Computed values

Compound  Space group  Case  Method  Remark  Result
Pb2Zn2SSe3  R3m  on the lattice of Hg2Zn2SSe3  PBEsol  -  lowest q = 0 optical phonon frequency ν_opt (minus sign if imaginary) -48.22 cm^-1
TiRhCu2  P4/mmm  -  WC  -  density of states within about 0.2 eV of the Fermi energy 0.989 states/eV per atom; mean Fermi speed 2.256 10⁵ m/s
Sr2BiTaO6  R-3  -  SevenNet-0 (machine-learned potential)  -  E_f -2.58 eV/atom
RbNaZnO2  I4mm, No. 107  -  evGW0@r²SCAN  -  theoretical bandgap 4.11 eV
ScGaN2  Pmc21  on the lattice of ScAlN2  HSE06  -  theoretical bandgap 2.71 eV
Mg5SeS2Te2  Imm2  -  PBEsol  -  E_f -1.12 eV/atom
TiTaCu  P4/nmm, No. 129  P = 3 GPa  PBEsol  -  density of states within about 0.2 eV of the Fermi energy 0.892 states/eV per atom
TiNb4  R-3m, No. 166  -  LDA  -  volume per atom 17.1 Å³ per atom
HfFeGa5  P4/mmm, No. 123  -2.4% uniaxial strain parallel to [100]  HSE06  -  theoretical bandgap 0.00 eV
Ge3Se4O2  P1  -1.2% biaxial strain in the (010) plane  evGW0@PBEsol  -  theoretical minimum direct energy gap 2.738 eV
GaAl2N3  P-3m1, No. 164  +2% uniaxial strain parallel to [11-20]  PBEsol on HSE06 bands+SOC  -  one-third of the trace of the electron mobility tensor at 300 K 503.6 cm² V⁻¹ s⁻¹; electron mobility μ_e in the loading direction at T = 300 K 586.5 cm² V⁻¹ s⁻¹; μ_n (⊥ stress, avg., 300 K) 462.2 cm² V⁻¹ s⁻¹; isotropically averaged hole mobility (T = 300 K) 67.71 cm² V⁻¹ s⁻¹; 300 K mobility of holes in the loading direction 12.91 cm² V⁻¹ s⁻¹; mean transverse hole mobility μ_h (⊥ loading axis, T = 300 K) 95.11 cm² V⁻¹ s⁻¹
Sc2NbAlC  P4/mmm, No. 123  -  rev-vdW-DF2  doubtful: it includes the strain energy of another functional's geometry  E_f -0.52 eV/atom